Compound & System & Functional & Remark & Result \\
\hline
bulk AlP (F-43m) in which 3.12% of the aluminum sites are occupied by zinc (impurity density 7.6×10²⁰ cm⁻³) & periodic array of neutral dopants, at the undoped r2SCAN lattice, no spin-orbit coupling & LAK on r2SCAN geometries & not checked against measurements & Fermi level position below the valence band maximum 0.111 eV; CBM position above E$_F$ 2.444 eV \\
bulk CdTe (F-43m) in which 3.12% of the cadmium sites are occupied by sodium (impurity density 4.5×10²⁰ cm⁻³) & periodic array of neutral dopants, at the undoped r2SCAN+rVV10 lattice, no spin-orbit coupling & DFT-r2SCAN & not checked against measurements & energy of the VBM above the Fermi level for the undoped host at the same hole concentration, assuming rigid bands 0.126 eV; DOS at the Fermi level in the rigid-band approximation (undoped host, same hole density) 5.4e+21 per eV per cm³ \\
bulk InSb (F-43m) in which 3.12% of the indium sites are occupied by zinc (impurity density 4.5×10²⁰ cm⁻³) & periodic array of neutral dopants, at the undoped r2SCAN+rVV10 lattice, no spin-orbit coupling & TASK on r2SCAN geometries & not checked against measurements & Fermi level position below the valence band maximum 0.207 eV; CBM position above E$_F$ 0.632 eV \\
heavily sodium-doped ZnSe (F-43m, 1.4×10²¹ dopant atoms/cm³ on 6.25% of the zinc sites) & periodic array of neutral dopants, at the undoped r2SCAN lattice, no spin-orbit coupling & LAK on r2SCAN geometries & not checked against measurements & energy of the VBM above the Fermi level for the undoped host at the same hole concentration, assuming rigid bands 0.220 eV; DOS at the Fermi level in the rigid-band approximation (undoped host, same hole density) 9.7e+21 per eV per cm³ \\
SiGe (F-43m) with Be on 6.25% of the Si sites (1.5×10²¹ cm⁻³) & ordered alloy, periodic array of neutral dopants, at the undoped r2SCAN lattice, no spin-orbit coupling & LAK on r2SCAN geometries & not checked against measurements & energy of the VBM above the Fermi level for the undoped host at the same hole concentration, assuming rigid bands 0.660 eV; DOS at the Fermi level in the rigid-band approximation (undoped host, same hole density) 7.8e+21 per eV per cm³ \\
heavily beryllium-doped AlP (F-43m, 1.5×10²¹ dopant atoms/cm³ on 6.25% of the aluminum sites) & periodic array of neutral dopants, at the undoped r2SCAN lattice, no spin-orbit coupling & HSE06 on r2SCAN geometries & not checked against measurements & energy of the VBM above the Fermi level for the undoped host at the same hole concentration, assuming rigid bands 0.216 eV; DOS at the Fermi level in the rigid-band approximation (undoped host, same hole density) 1e+22 per eV per cm³ \\
CdTe (F-43m) with P on 1.56% of the Te sites (2.3×10²⁰ cm⁻³) & periodic array of neutral dopants, at the undoped r2SCAN+rVV10 lattice, no spin-orbit coupling & DFT-r2SCAN & not checked against measurements & energy of the VBM above the Fermi level for the undoped host at the same hole concentration, assuming rigid bands 0.081 eV; DOS at the Fermi level in the rigid-band approximation (undoped host, same hole density) 4.3e+21 per eV per cm³ \\
heavily germanium-doped BAs (F-43m, 2.3×10²¹ dopant atoms/cm³ on 6.25% of the arsenic sites) & periodic array of neutral dopants, at the undoped r2SCAN lattice, no spin-orbit coupling & DFT-r2SCAN & not checked against measurements & energy of the VBM above the Fermi level for the undoped host at the same hole concentration, assuming rigid bands 0.596 eV; DOS at the Fermi level in the rigid-band approximation (undoped host, same hole density) 6.4e+21 per eV per cm³ \\
Cd-doped GaAlAs$_2$ (P-4m2, 6.25% of Ga sites substituted, 6.8×10²⁰ cm⁻³) & ordered alloy, periodic array of neutral dopants, at the undoped r2SCAN lattice, no spin-orbit coupling & HSE06 on r2SCAN geometries & not checked against measurements & Fermi level position below the valence band maximum 0.195 eV; CBM position above E$_F$ 1.961 eV \\
Mg-doped InAlP$_2$ (P-4m2, 1.4×10²¹ cm⁻³, 12.5% of Al sites substituted) & ordered alloy, periodic array of neutral dopants, at the undoped r2SCAN lattice, no spin-orbit coupling & DFT-r2SCAN & not checked against measurements & energy of the VBM above the Fermi level for the undoped host at the same hole concentration, assuming rigid bands 0.297 eV; DOS at the Fermi level in the rigid-band approximation (undoped host, same hole density) 9.4e+21 per eV per cm³ \\
heavily germanium-doped AlAs (F-43m, 1.4×10²¹ dopant atoms/cm³ on 6.25% of the arsenic sites) & periodic array of neutral dopants, at the undoped r2SCAN lattice, no spin-orbit coupling & LAK on r2SCAN geometries & not checked against measurements & E$_V$ − E$_F$ (undoped host with the same number of holes in jellium) 0.230 eV \\
Tl-doped Si$_3$Ge (P-4m2, 1.5×10²¹ cm⁻³, 4.17% of Si sites substituted) & ordered alloy, periodic array of neutral dopants, site beside 2 Si and 2 Ge, at the undoped r2SCAN lattice, site symmetry mm2, no spin-orbit coupling & DFT-r2SCAN & not checked against measurements; another form is close in energy, and other methods may prefer it; the band is ill-defined at some k-points; the Fermi level is uncertain & Fermi level position below the valence band maximum 0.393 eV; CBM position above E$_F$ 0.716 eV \\
bulk CdTe (F-43m) in which 6.25% of the cadmium sites are occupied by lithium (impurity density 9.0×10²⁰ cm⁻³) & periodic array of neutral dopants, at the undoped r2SCAN+rVV10 lattice, no spin-orbit coupling & HSE06 on r2SCAN geometries & not checked against measurements & Fermi level position below the valence band maximum 0.198 eV; CBM position above E$_F$ 1.853 eV \\
GaP (F-43m) with Ge on 6.25% of the P sites (1.5×10²¹ cm⁻³) & periodic array of neutral dopants, at the undoped r2SCAN lattice, no spin-orbit coupling & DFT-r2SCAN & not checked against measurements & E$_V$ − E$_F$ (undoped host with the same number of holes in jellium) 0.333 eV \\
bulk InAs (F-43m) in which 1.56% of the indium sites are occupied by mercury (impurity density 2.8×10²⁰ cm⁻³) & periodic array of neutral dopants, at the undoped r2SCAN+rVV10 lattice, no spin-orbit coupling & DFT-r2SCAN & not checked against measurements & energy of the VBM above the Fermi level for the undoped host at the same hole concentration, assuming rigid bands 0.115 eV; DOS at the Fermi level in the rigid-band approximation (undoped host, same hole density) 3.7e+21 per eV per cm³ \\
bulk SiGe (F-43m) in which 1.56% of the germanium sites are occupied by beryllium (impurity density 3.7×10²⁰ cm⁻³) & ordered alloy, periodic array of neutral dopants, at the undoped r2SCAN lattice, no spin-orbit coupling & DFT-r2SCAN & not checked against measurements & E$_V$ − E$_F$ (undoped host with the same number of holes in jellium) 0.295 eV \\
bulk ZnTe (F-43m) in which 3.12% of the tellurium sites are occupied by phosphorus (impurity density 5.6×10²⁰ cm⁻³) & periodic array of neutral dopants, at the undoped r2SCAN+rVV10 lattice, no spin-orbit coupling & LAK on r2SCAN geometries & not checked against measurements & Fermi level position below the valence band maximum 0.156 eV; CBM position above E$_F$ 2.255 eV \\
bulk AlAs (F-43m) in which 3.12% of the arsenic sites are occupied by germanium (impurity density 6.8×10²⁰ cm⁻³) & periodic array of neutral dopants, at the undoped r2SCAN lattice, no spin-orbit coupling & DFT-r2SCAN & not checked against measurements & Fermi level position below the valence band maximum 0.114 eV; CBM position above E$_F$ 1.777 eV \\
Si-doped GaAlAs$_2$ (P-4m2, 3.12% of As sites substituted, 6.8×10²⁰ cm⁻³) & ordered alloy, periodic array of neutral dopants, at the undoped r2SCAN lattice, no spin-orbit coupling & DFT-r2SCAN & not checked against measurements & E$_V$ − E$_F$ (undoped host with the same number of holes in jellium) 0.185 eV \\
heavily carbon-doped AlSb (F-43m, 1.1×10²¹ dopant atoms/cm³ on 6.25% of the antimony sites) & periodic array of neutral dopants, at the undoped r2SCAN+rVV10 lattice, no spin-orbit coupling & LAK on r2SCAN geometries & not checked against measurements & E$_V$ − E$_F$ (undoped host with the same number of holes in jellium) 0.280 eV \\
bulk AlAs (F-43m) in which 3.12% of the aluminum sites are occupied by magnesium (impurity density 6.8×10²⁰ cm⁻³) & periodic array of neutral dopants, at the undoped r2SCAN lattice, no spin-orbit coupling & TASK on r2SCAN geometries & not checked against measurements & E$_V$ − E$_F$ (undoped host with the same number of holes in jellium) 0.145 eV \\
Zn-doped Si$_3$Ge (P-4m2, 6.25% of Ge sites substituted, 7.5×10²⁰ cm⁻³) & ordered alloy, periodic array of neutral dopants, at the undoped r2SCAN lattice, no spin-orbit coupling & HSE06 on r2SCAN geometries & not checked against measurements & energy of the VBM above the Fermi level for the undoped host at the same hole concentration, assuming rigid bands 0.423 eV; DOS at the Fermi level in the rigid-band approximation (undoped host, same hole density) 5.9e+21 per eV per cm³ \\
GaAlAs2 (P-4m2) with C on 3.12% of the As sites (6.8×10²⁰ cm⁻³) & ordered alloy, periodic array of neutral dopants, at the undoped r2SCAN lattice, no spin-orbit coupling & LAK on r2SCAN geometries & not checked against measurements & E$_V$ − E$_F$ (undoped host with the same number of holes in jellium) 0.185 eV \\
V-substituted 2H-MoSe$_2$ (P63/mmc, 4.17% of Mo replaced, N_V = 6.7×10²⁰ cm⁻³) & bulk layered crystal, periodic array of neutral dopants, at the undoped r2SCAN+rVV10 lattice, no spin-orbit coupling & TASK on r2SCAN+rVV10 geometries & not checked against measurements; the sampled k-points may miss some valleys & E$_V$ − E$_F$ (undoped host with the same number of holes in jellium) 0.304 eV \\